Simulation summary

| crystal | system | theory | remark | result |
|---|---|---|---|---|
| H-terminated GaN(000-1) | reaction GaCH3(g) + H* → GaH(CH3)* (insertion in a surface bond) at a surface N atom, H coverage of 3/4 monolayer, surface supercell of 1.05 nm² | transition-state theory on HSE06-D3(BJ)//r²SCAN+rVV10 | not checked against measurements | log₁₀ of the rate of crossing the barrier from the gas, per free site, in s⁻¹, at p = 1 Torr and T = 700 °C 3.3; log₁₀ of the rate of crossing the barrier from the gas, per free site, in s⁻¹, at p = 1 Torr and T = 900 °C 3.2; log₁₀ of the rate of crossing the barrier from the gas, per free site, in s⁻¹, at p = 1 Torr and T = 1100 °C 3.1; base-10 logarithm of the rate constant (s⁻¹) at 700 °C, with the adsorbed state as the initial state 7.3; base-10 logarithm of the rate constant (s⁻¹) at 900 °C, with the adsorbed state as the initial state 8.3; base-10 logarithm of the rate constant (s⁻¹) at 1100 °C, with the adsorbed state as the initial state 9.0 |
| gas-phase dissociative electron attachment e⁻ + TiCp(OH) → TiCp + OH⁻ | - | B2GP-PLYP-D3(BJ)//ωB97X-D3(BJ) | not checked against measurements; a ground state's spin is unsure | Eth (thermochemical, 0 K) 3.79 eV |
| an extra Mo atom in amorphous Nb2O5 | charge +6, mean over cells | r2SCAN | a learned potential made the glass; a saddle is unconfirmed | Mo Bader charge, transition-state configuration of migration 2.80 e; net spin moment at the migration saddle point 0 μ_B; first-neighbor distance of Mo at the saddle point for migration 1.79 Å; strain energy of the glass at the transition state of migration 15.60 eV |
| α-cristobalite SiO2(101) with 4.9 single silanols per nm² | Ge atom (bonded to 2 Cl, and to O of the surface) of intact adsorbed GeCl2, coverage 0.61 per nm² | PBEsol ΔSCF on r²SCAN+rVV10 geometries | its lab check passed, but had no case like this; a 3p hole stands in for the 3d one | EB(Ge 3d5/2) (adsorbate-free surface E_vac = 0, calibrated to one experimental line) 37.24 eV |
| a single Ru adatom on one layer of pseudomorphic Ru on Ir(111) | - | RPBE | not checked against measurements; the added element's arrangement is assumed | surface migration energy by the hopping mechanism, easiest direction 0.519 eV |
| hydroxylated m-ZrO₂(-111), bridging OH coverage 4.5 nm⁻² | reaction O-H* + Ru(EtCp)2 → O-Ru(EtCp)* + EtCpH (Ru(EtCp)2 = bis(ethylcyclopentadienyl)ruthenium) at a full inhibitor layer of aniline (bound by aniline + OH* → C6H6N* + H2O; 2.3 per nm²), less one molecule per cell,, 1.33 nm² periodic slab, gas held at 10 Pa | transition-state theory on HSE06-D3(BJ)//r²SCAN+rVV10 | not checked against measurements; an unconfirmed saddle; with estimated vibrations | Arrhenius parameter Ea for the rate constant from the adsorbed state at 250 °C 2.49 eV; log10 of the rate constant from the adsorbed state in s⁻¹ at 250 °C -11.5; log10 of the reverse rate constant in s⁻¹ at 250 °C 9.1; log10 of the fraction of impinging molecules that react at 250 °C -16.9 |
| product-side complex on the gas-phase ligand-exchange pathway from RuOF₄ + Al(CH₃)₃ to RuO(CH₃)F₃ + Al(CH₃)₂F | singlet spin state | ωB97X-D3(BJ) | - | Al–F separation for the bond created by the reaction 1.78 Å; Mayer bond index of the Al-F bond that the reaction creates 0.63 |
| reduced-density amorphous InGaZnO₄ (ρ = 5.24 g cm⁻³) | O atom (bonded to 1 In, 1 Ga and 1 Zn; 3.49 Å from the defect) at an O vacancy holding one H (charge +1; as H on metal; the missing O was bonded to 1 In and 2 Zn; nearest metals Zn at 1.8 Å, In at 2.2 Å, Zn at 2.9 Å, Ga at 3.1 Å and Ga at 3.2 Å) | LAK on r²SCAN geometries | such values missed their lab check; a learned potential made the glass | ¹⁷O quadrupole coupling constant (C_Q) 4.36 MHz |
| neutral Si–O bond hydrolysis in Si(OH)₃–OSi(OH)₃ (SiO₂ cluster model) in water | in neat water with 3 additional explicit waters, associative route | LC-ωPBE-D3(BJ)/SMD//B3LYP-D4 | this method missed its lab check | ΔG of the reactant complex vs. separated reactants (25 °C) 2.1 kJ mol⁻¹; ΔG(INT) vs. separated reactants (adduct, 25 °C) 78.9 kJ mol⁻¹; free energy of the product complex with respect to the isolated reactants at 25 °C 16.3 kJ mol⁻¹ |
| Σ3(44-5)/(-2-27)[1-10] asymmetric tilt GB in bcc W | - | r2SCAN | - | minimum W-W distance 2.54 Å |
| clean RuAl(110) slab | surface Ru atom (bonded to H, 6 Al and 4 Ru; 0.1 Å above the adsorbate-free surface's top heavy atom; one of 2 alike) beside adsorbed atomic H, adsorbed at a surface density of 1.00 × 10¹⁴ per cm² | r²SCAN ΔSCF on r²SCAN+rVV10 geometries | its lab check passed, but had no case like this | XPS chemical shift of Ru 3d5/2 from the substrate component -0.04 eV; Ru 3d5/2 XPS shift due to initial-state effects, measured from the substrate's own peak 0.07 eV; core-hole screening contribution to the Ru 3d5/2 BE shift relative to the substrate signal -0.11 eV |
| bare bixbyite-type Y₂O₃(111) | reaction Y* + CH3OH(g) → Y(OCH3)* + H* (on O) at a top Y atom (originally bonded to 5 O), cell area 1.94 nm² | HSE06-D3(BJ)//r²SCAN+rVV10 | not checked against measurements; a state may be metastable | reaction energy ΔE for taking up the ligand -0.71 eV |